First-principles data

| Crystal | Case | Functional | Remark | Mean static permittivity | Static permittivity along a | Static permittivity along b | Static permittivity along c |
|---|---|---|---|---|---|---|---|
| perovskite BaZrO3 with 1 Ge for Zr in 8 formula units | stress-free, space group C2/m, pseudocubic axes a ≤ b ≤ c, single domain at 0 K and fixed strain | PBEsol | the same calculation in r2SCAN+rVV10 missed its lab check; its symmetry isn't settled | 54.6 | 53.7 | 55.0 | 55.0 |